Calculated properties

1. NdMnOTe$_2$ (C2/m, monoclinic): PET-OMat-S (machine-learned potential) (remark: without LO-TO splitting) maximum zone-center phonon frequency (no LO-TO splitting) 390 cm^-1
2. C6H2F4 (P21/c), at 8 GPa: r2SCAN+D3(BJ) lowest zone-centre optic mode frequency (negative when imaginary) 73.06 cm^-1
3. NaBi2S3F (P21/m): PET-MAD-S 1.6 (machine-learned potential) formation energy per atom -1.1 eV per atom
4. TaNi7 (P-6m2): SevenNet-l3i5 (machine-learned potential) arithmetic mean of the Voigt and Reuss shear moduli 65.35 GPa, isotropic Young's modulus in the Voigt–Reuss–Hill (VRH) scheme 177.6 GPa, elastic constant C$_{11}$ 304.6 GPa, elastic constant C$_{12}$ 181.9 GPa, elastic constant C$_{13}$ 145.4 GPa, elastic constant C$_{33}$ 333.1 GPa
5. BeHgZn2Se4 (R3m): r2SCAN conduction-band effective mass 0.11 m_0
6. RePd5 (Cmmm), +1.2% biaxial strain in the (001) plane: optB88-vdW calculated electronic band gap 0.0 eV
7. C$_{26}$H$_{16}$Te$_2$ (P2/c, monoclinic): LDA calculated electronic band gap 2.0 eV
8. CaGa2SiO6 (Cc): HSE06 ρ$_{calc}$ 4.474 g/cm³, mean nearest-neighbour (NN) spacing 1.801 Å, lattice constant a 9.920 Å, length of lattice vector b 8.796 Å, c lattice constant 5.379 Å, cell angle beta (conventional cell) 106.2 °
9. Na$_5$InF$_8$ (R-3m, rhombohedral), starting from the C2/m structure: PBEsol absorption edge at α = 10 μm⁻¹ 6.605 eV, power reflection coefficient at 589 nm 2.518 %, refractive index at 589 nm 1.377, k (589 nm) 0.000, refractive index at 193 nm 1.534, k (193 nm) 0.126
10. Cu6SnMoS8 (F-43m): PBEsol atomic volume 19 Å³/atom
11. CH6N4O4 (P21/c), at 2 GPa: DD-r2SCANH (remark: doubtful: the step to a band edge, which was taken from another method's bands, may not hold here) calculated minimum direct band gap 5.145 eV
12. Li$_8$Si (I4/mmm, tetragonal): r2SCAN atomic volume 17 Å³/atom
13. Sr3Bi2Se4Te2 (R-3m): r2SCAN+D4 orientationally averaged effective hole mass (harmonic average) 0.803 m_0
14. Cr$_3$Hf$_2$Ta$_3$C$_8$ (P2/m, monoclinic), +4.5% [001] uniaxial strain: PBEsol+DMFT largest paramagnetic-state d-shell local moment at long times 1.315 μ_B, largest instantaneous d-shell moment m$_{inst}$ 2.258 μ_B, mass enhancement factor 2.360
15. Y$_5$N (R-3m, rhombohedral): r2SCAN-L (remark: doubtful: it includes the strain energy of another functional's geometry) formation energy per atom -0.6 eV per atom
16. Sr$_2$CoGe (R3m, rhombohedral), +1% [0001] uniaxial strain: SG4 atomic volume 30 Å³/atom